First-principles data

compound	space group	case	method	remark	result	experiment
21R-SiC	-	-	HSE06	-	calculated widest gap near the Fermi level 2.736 eV; calculated gap between filled and empty levels 2.736 eV	band gap = 2.86 eV (21R, exciton energy gap, at 4.2 or 6 K)
Mo₃Nb	R3̄m, no. 166	(0001) surface plane, 3.7 Å slab	r2SCAN	-	density of states within about 0.2 eV of the Fermi level 0.862 states/eV per atom	-
Ru₃TaGe₂	P4/mmm, no. 123	(110) surface plane, 8.5 Å slab	rev-vdW-DF2	-	density of states within about 0.2 eV of the Fermi level 0.403 states/eV per atom	-
Mn₄TiSc	F4̄3m, no. 216	neutral V_Sc, 24-atom supercell	r²SCAN+rVV10	doubtful	density of states within about 0.4 eV of the Fermi level 0.961 states/eV per atom; spin polarisation near the Fermi level -13.28 %; net spin moment of the cell 15.99 μB; largest spin moment on one atom 2.424 μB	-
CaK₈Se₉	Cm, no. 8	two solute atoms far from each other	r2SCAN	-	calculated widest gap near the Fermi level 0.653 eV; calculated gap between filled and empty levels 0.653 eV	-
NaCl-type LiI	-	-	r2SCAN	-	lattice constant a 5.996 Å	a = 6 Å (rock salt, X-ray diffraction)
FeRh2Pt	P4/mmm	neutral Rh vacancy, 32-atom cell	PBEsol	-	density of states within about 0.4 eV of the Fermi level 1.037 states/eV per atom; spin polarisation near the Fermi level 6.09 %; largest spin moment on one atom 3.147 μB	-
Ba2PtCuZn6	R-3m	-	HISS	-	density of states within about 0.4 eV of the Fermi level 0.430 states/eV per atom	-
Au₃Sb₂	P3̄m1, no. 164	-	PBEsol	-	formation energy 0.03 eV per atom	-
LaPt4Ni	P-31m	neutral La vacancy (next to 18 Pt), 36-atom cell, from the pure elements	PBEsol	-	formation energy 6.09 eV	-
BiSb₃Te₆	Imm2, no. 44	-	HISS	-	density of states within about 0.2 eV of the Fermi level 0.552 states/eV per atom	-
wurtzite InP	P63mc	Sb substituting for P, 1 in 18	OFR2	doubtful: it includes the strain energy of another functional's geometry	substitution energy 0.62 eV	-
SnPt₄Sc₅	P4/mmm, no. 123	(110) surface plane, 9.2 Å slab	MGGAC	-	density of states within about 0.2 eV of the Fermi level 0.433 states/eV per atom	-
Sc2Pd3Al	P-3m1	-	r²SCAN-L	doubtful: it includes the strain energy of another functional's geometry	formation energy -0.87 eV per atom	-
La2FeCoO6	R-3	-	PET-OMat-S (machine-learned potential)	doubtful: the cell and its end members may not have kept one structure	energy of mixing from LaCoO3 and LaFeO3 in the R-3c structure -16.93 meV/atom	-
Al₄PtRh₃	P4/mmm, no. 123	-	r2SCAN	-	density of states within about 0.2 eV of the Fermi level 0.293 states/eV per atom	-
Ga₈As₇Sb	Pm, no. 6	neutral As_Ga (site 4 of 8), 32-atom supercell	GW (G₀W₀@HSE06)	doubtful: the step to a band edge, which was taken from another method's bands, may not hold here	calculated widest gap near the Fermi level 0.859 eV; calculated gap between filled and empty levels 0.859 eV	-
ZrMg₂O₄	C2/m, no. 12	-	MACE-MPA-0 (machine-learned potential)	-	formation energy -3.07 eV per atom	-
In2Al3P5	I-4m2	S substituting for P (next to 4 In), 1 in 25	r2SCAN	-	substitution energy 0.37 eV	-
AlFe₂W	P4/mmm, no. 123	(110) surface plane, 8.1 Å slab	HSE06	doubtful: it includes the strain energy of another functional's geometry	surface energy 2.67 J/m²	-
LaZrCu	Cmcm	(001) surface, 12.3 Å film	BLYP	doubtful: it includes the strain energy of another functional's geometry	surface energy 0.99 J/m²	-
Cd2Zn2S3Se	Fmm2	neutral S interstitial, 32-atom cell, from the pure elements	r2SCAN	-	formation energy 1.48 eV	-
211 MAX phase AlNb₂C	-	Sb_Nb, on 1 of 16 sublattice sites	r2SCAN	-	lattice constant a 3.111 Å; lattice constant c 14.17 Å; mean distance from the doped site to its 3 nearest neighbours 2.660 Å; change in volume per atom 1.955 %	-
Ga₆Ge₅	R3̄c, no. 167	neutral V_Ge (6-fold site), 44-atom supercell	r2SCAN	-	calculated gap between filled and empty levels 0.000 eV	-
RuLaNAs	P4/nmm, no. 129	(100) surface plane, 8.1 Å slab	HSE06	-	work function 3.14 eV	-
La₂C₂N₄O	C2/c, no. 15	Ca_La, on 1 of 8 sublattice sites	AM05	doubtful: it includes the strain energy of another functional's geometry	substitution energy 3.02 eV	-
Zn₂Au₄LaMg	R3̄m, no. 166	neutral V_La, 32-atom supercell, referenced to the pure elements	r²SCAN+SOC	doubtful: it includes the strain energy of another functional's geometry	formation energy 4.53 eV	-
CrTiHf₂C₄	C2/m, no. 12	(010) surface plane, 6.3 Å slab	r2SCAN	-	net magnetic moment 0.10 μB per atom	-
beta-RuP4	P-1	-	PBEsol	-	onset of strong absorption (10 per μm) 1.724 eV; reflectance at 589 nm 46.31 %; refractive index at 589 nm 5.026; extinction coefficient at 589 nm 1.063; refractive index at 193 nm 1.859; extinction coefficient at 193 nm 3.075	-
TiCoSi	P31m	Rh substituting for Ti, 1 in 9	SCAN+rVV10	doubtful: it includes the strain energy of another functional's geometry	substitution energy 0.38 eV	-
TaSnSe2	P63/mmc	Hf substituting for Ta, 1 in 8	PBEsol	-	density of states within about 0.4 eV of the Fermi level 0.422 states/eV per atom	-
InSb₂Te₄	-	2D sheet	sX-LDA	-	density of states within about 0.4 eV of the Fermi level 0.352 states/eV per atom	-